We ran LDA on the neutral B interstitial (Bᵢ) in Rh1 Ru1 Si2 Sr2 (P4̄m2) (24-atom supercell, elemental reference states) (remark: doubtful: it includes the strain energy of another functional's geometry) and found that its formation energy is 1.1 eV.
We ran HSE on a neutral Au vacancy (6-fold site) in YAu5 (F-43m) (24-atom cell, Y-rich) (remark: doubtful: it includes the strain energy of another functional's geometry) and found that its formation energy is -0.3 eV.
When a neutral Cs vacancy in Cs2TeCl4Br2 (I4/mmm) (36-atom cell, from the pure elements) is calculated with r²SCAN, the formation energy is 5.2 eV.
We ran vdW-DF-cx on the neutral O interstitial (Oᵢ) in Au1 K1 Mg1 Se2 (P2/c) (30-atom supercell, elemental reference states) (remark: doubtful: it includes the strain energy of another functional's geometry) and found that its formation energy is -1.3 eV.
We ran r2SCAN+D3(BJ) on a neutral K-on-Au antisite in K3Au3As2 (R-3m) (32-atom cell, from the pure elements) (remark: doubtful: it includes the strain energy of another functional's geometry) and found that its formation energy is 0.9 eV.
When a neutral Ga monovacancy (V_Ga) (site 4 of 6) in Al2 Ga6 N1 P7 (Pm) (32-atom supercell, elemental reference states) is calculated with MACE-MPA-0 (machine-learned potential), the formation energy is 3.1 eV.
When a neutral Zr monovacancy (V_Zr) (next to 4 Mg and 8 Zr) in Mg1 Zr3 (P4/mmm) (36-site supercell, μ_Mg at the Mg-rich limit) is calculated with PET-MAD-S 1.6 (machine-learned potential), the formation energy is 1.8 eV.
When a neutral Ga vacancy (site 7 of 7) in Ga7P2Sb5 (Cm) (42-atom cell, from the pure elements) is calculated with r²SCAN, the formation energy is 3.3 eV.
When a neutral Tc interstitial in CsTcCl6 (R-3m) (32-atom cell, from the pure elements) is calculated with r²SCAN, the formation energy is 1.6 eV.
When a neutral C monovacancy (V_C) (site 4 of 5) in C5 Nb1 Si3 W1 (P3m1) (40-atom supercell, elemental reference states) is calculated with N12 (remark: doubtful: it includes the strain energy of another functional's geometry), the formation energy is 0.1 eV.
We ran HSE on a neutral Pd monovacancy (V_Pd) (site 2 of 3) in Au1 Ba2 Pd4 Sb3 (P4̄m2) (30-atom supercell, elemental reference states) (remark: doubtful: it includes the strain energy of another functional's geometry) and found that its formation energy is 1.5 eV.
When a neutral C vacancy (next to 6 W) in NbWAlC (P-3m1) (32-atom cell, from the pure elements) is calculated with GGA-PBEsol, the formation energy is -0.2 eV.
When a neutral Mn vacancy (4-fold site) in Mn7CdO12 (Im-3) (40-atom cell, from the pure elements) is calculated with HSE (remark: doubtful: it includes the strain energy of another functional's geometry), the formation energy is 5.6 eV.
When a neutral P monovacancy (V_P) (site 1 of 6) in B2 Ga1 P3 (Cm) (24-atom supercell, elemental reference states) is calculated with LDA (remark: doubtful: it includes the strain energy of another functional's geometry), the formation energy is 4.2 eV.
We ran SevenNet-l3i5 (machine-learned potential) on the neutral O interstitial (Oᵢ) in Pt1 Rh1 Si2 Y1 (I4̄m2) (25-atom supercell, elemental reference states) and found that its formation energy is -1.9 eV.
When neutral antisite Ga on the Hf sublattice (Ga_Hf) in Ga3 Hf3 Sb3 Zr7 (P6̄2m) (32-atom supercell, elemental reference states) is calculated with HSE (remark: doubtful: it includes the strain energy of another functional's geometry), the formation energy is 1.8 eV.